1. ε-Cu3Sn (Pmmn), +4.5% shear deformation between [010] and [100]: PBEsol lowest zone-centre optic mode frequency (negative when imaginary) 90.31 cm⁻¹
2. Ba3NAs (P63/mmc): PBEsol hole effective mass m_h* harmonically averaged over directions 0.250 mₑ
3. 1T-palladium diselenide, under 15 GPa: HSE06 DOS within ~0.2 eV of E_F 0.300 states/eV per atom, mean magnitude of the group velocity on the Fermi surface 6.352 10⁵ m/s
4. Na2Cu2ZrTe4 (C2/m): PBEsol lowest zone-centre optic mode frequency (negative when imaginary) 28.54 cm⁻¹
5. LaHf2Zn (P4/mmm): MS-PBEl ΔE_f 0.04 eV per atom
6. Sr2RuGaN (P4/mmm): PBEsol ρλ figure of merit for basal-plane transport 17.47 10⁻¹⁶ Ω m², c-axis resistivity–mean free path product 15.61 10⁻¹⁶ Ω m², Hill-averaged Poisson ratio 0.280, longitudinal wave velocity of the polycrystalline aggregate 4.692 km/s, shear sound speed (polycrystalline) 2.595 km/s, θ_D from elastic constants 310.8 K
7. CsCuSe (Cmcm), -2.4% uniaxial strain along [100]: HSE06 lowest zone-centre optic mode frequency (negative when imaginary) 24.00 cm⁻¹
8. BSF (P3m1): DD-PBE0 computed band gap 5.67 eV